Simulation summary

When a Zn atom (neighbours O at 1.95, 2.10, 2.15, 2.16 and 2.19 Å; nearest metal Zn at 2.67 Å; 4.4 Å from the defect) at interstitial H (charge 0; as H on metal; nearest metals Zn at 1.7 Å, Zn at 1.7 Å, Zn at 3.3 Å, Ga at 3.4 Å and In at 3.5 Å) in a-InGaZnO (In:Ga:Zn = 1:1:4) is calculated with DFT (r2SCAN) (remark: a learned potential made the glass; the structure isn't a minimum in HSE06; this form is never the stable one in HSE06), the net s spin on the atom (in its PAW sphere) is -0.003 electrons, the net p spin on the atom (in its PAW sphere) is -0.002 electrons and the net d spin on the atom (in its PAW sphere) is 0.009 electrons.